Computed values

When an O atom (bonded to 2 In and 1 Ga at 1.82 to 2.14 Å) in amorphous InGaZnO₄ with a low mass density of 5.24 g cm⁻³ (defect-free, melt-quenched sample 3) is calculated with DFT-r2SCAN (remark: such values missed their lab check; a learned potential made the glass), the ¹⁷O quadrupolar coupling constant C_Q is 4.84 MHz and the ηQ is 0.43.